First-principles data

Q: What does r2SCAN ΔSCF on HSE06 geometries give for a Zn atom (bonded to 4 O at 1.91 to 2.10 Å; 2.7 Å from the defect's centre; 0.4 Å into the amorphous InGaZnO4 from the interface) at an O vacancy with added 2 H (charge +4; 0.8 Å into the amorphous SiO2 from the interface) in a stack of a-SiO<sub>2</sub>/a-InGaZnO<sub>4</sub> stack (remark: atoms' shifts narrowly missed their lab check; one small model of the interface; includes a wider rearrangement of the stack; the passivant doesn't stay bonded at the defect)?
A: The XPS binding-energy shift of Zn 2p from the same atom's defect-free value is 1.21 eV.